1. FeCo8 (space group I4/mmm), (100) surface, 11.1 Å film: PBEsol calculated band gap 0.00 eV
2. BiInTi4N2 (space group P-6m2), (11-20) surface plane, film thickness 6.4 Å: r2SCAN+SOC calculated band gap 0.00 eV